DFT results

Calculations on hexagonal intermetallic Hf2AgZn6 (space group #191) with r2SCAN meta-GGA yield an average Bader charge of Hf of 1.26 e, an average Bader charge of Ag of -0.12 e and an average Bader charge of Zn of -0.40 e.
With r2SCAN meta-GGA, we obtain for monoclinic intermetallic LaCuAu11 (space group #12) an average Bader charge of La of 1.83 e, an average Bader charge of Cu of 0.37 e and an average Bader charge of Au of -0.20 e.
With r2SCAN meta-GGA, we obtain for monoclinic AgCu2SeTe (space group #11) an average Bader charge of Ag of 0.23 e, an average Bader charge of Cu of 0.33 e, an average Bader charge of Te of -0.29 e and an average Bader charge of Se of -0.59 e.
Calculations on orthorhombic intermetallic LaFeIn2 (space group #63) with r2SCAN meta-GGA yield an average Bader charge of La of 1.35 e, an average Bader charge of Fe of -0.35 e and an average Bader charge of In of -0.50 e.
Calculations on tetragonal rubidium lithium titanium selenide Rb2Li2TiSe4 (space group #132) with r2SCAN+rVV10 yield an average Bader charge of Rb of 0.82 e, an average Bader charge of Li of 0.87 e, an average Bader charge of Ti of 1.64 e and an average Bader charge of Se of -1.26 e.
With r2SCAN+rVV10, we obtain for C3H5N5O3Zn (space group Cc) an average Bader charge of Zn of 1.24 e, an average Bader charge of C of 1.96 e, an average Bader charge of O of -1.28 e, an average Bader charge of N of -1.13 e and an average Bader charge of H of 0.48 e.
With r2SCAN meta-GGA, we obtain for orthorhombic intermetallic Zr6FeCo5 (space group #65) an average Bader charge of Zr of 1.34 e, an average Bader charge of Fe of -1.36 e and an average Bader charge of Co of -1.34 e.
With r2SCAN meta-GGA, we obtain for monoclinic Ir3S2Te4 (space group #12) an average Bader charge of Ir of -0.08 e, an average Bader charge of Te of 0.33 e and an average Bader charge of S of -0.53 e.